## Mg2PN3 (Cmc21), Pb substituting for P, 1 in 8
PET-OMat-S (machine-learned potential) results
substitution energy: 7.22 eV

## Ti3SnO8 (No. 3), N_{O} (site 2 of 4), 1 out of 32
SevenNet-0 (machine-learned potential) results
substitution energy: 4.15 eV

## Cu7GaSi2 (No. 139), Al_{Ga}, 1 out of 5
DFT-HSE06 results
substitution energy: -0.16 eV

## TiV2Si6 (C222), Nb substituting for V, 1 in 8
WC results
remark: doubtful: it includes the strain energy of another functional's geometry
substitution energy: -0.16 eV

## Sc6Al2CN (No. 139), Ge_{Al}, 1 out of 6
DFT-r2SCAN results
substitution energy: -0.70 eV

## Cd2Hg2ZnS5 (No. 22), Al_{Hg}, 1 out of 6
DFT-PBEsol results
substitution energy: -1.25 eV

## Pd5Ag7Sn3Sb (Pm), Zn substituting for Ag (site 6 of 7), 1 in 14
DFT-r2SCAN results
substitution energy: -0.26 eV

## L12 TiRh3, Au_{Rh}, 1 out of 24
rev-vdW-DF2 results
remark: doubtful: it includes the strain energy of another functional's geometry
substitution energy: 0.13 eV

## gallium(II) sulfide (GaS) (No. 166), Sb_{S}, 1 out of 26
HSE06+D3(BJ) results
remark: doubtful: it includes the strain energy of another functional's geometry
substitution energy: 3.06 eV

## MgPb2Se3 (No. 164), Br_{Se} (site 3 of 4), 1 out of 18
SOGGA results
remark: doubtful: it includes the strain energy of another functional's geometry
substitution energy: -0.07 eV

## La2ScAlO6 (No. 14), Sr_{Sc}, 1 out of 4
DFT-PBEsol results
substitution energy: 6.28 eV

## MgMoPd6 (No. 123), Cu_{Pd} (next to 4 Mo and 8 Pd), 1 out of 24
SevenNet-l3i5 (machine-learned potential) results
substitution energy: 0.16 eV

## Na2CdBr4 (No. 65), Rb_{Na}, 1 out of 8
BEEF-vdW results
remark: doubtful: it includes the strain energy of another functional's geometry
substitution energy: -0.01 eV

## Hf5SnSb2 (No. 15), Ge_{Sn}, 1 out of 4
PET-MAD-S 1.6 (machine-learned potential) results
substitution energy: -0.83 eV

## Mo2CrMn3 (No. 166), Ni_{Cr}, 1 out of 4
DFT-PBEsol results
substitution energy: -0.08 eV

## Ru6CoAg (No. 123), Cd_{Ag}, 1 out of 4
DFT (LDA) results
remark: doubtful: it includes the strain energy of another functional's geometry
substitution energy: -0.16 eV

## Y3Fe2Ge7 (No. 10), Si_{Ge} (site 4 of 4), 1 out of 14
PET-OMAD-S (machine-learned potential) results
substitution energy: -0.20 eV

## VNi (No. 62), Ta_{V} (10-fold site), 1 out of 16
OFR2 results
remark: doubtful: it includes the strain energy of another functional's geometry
substitution energy: -0.01 eV

## Cd5ZnS6 (No. 6), In_{Cd} (site 1 of 5), 1 out of 20
DFT-HSE06 results
substitution energy: 1.22 eV

## Ga6AlP4As3 (No. 44), Ge_{P} (site 2 of 4), 1 out of 8
DFT-PBEsol results
substitution energy: 1.40 eV

## TaMo6 (R-3), Zr substituting for Ta, 1 in 5
DFT-HSE06 results
substitution energy: 0.75 eV

## Nb3Te4 (P63/m), S substituting for Te (6-fold site), 1 in 16
PET-OMAD-S (machine-learned potential) results
substitution energy: -1.27 eV

## cubic perovskite strontium metasilicate, Se_{O}, 1 out of 24
MS1 results
remark: doubtful: it includes the strain energy of another functional's geometry
substitution energy: 6.61 eV

## In5Ga2P7 (No. 1), Pb_{In} (site 3 of 5), 1 out of 10
DFT-r2SCAN results
substitution energy: 1.75 eV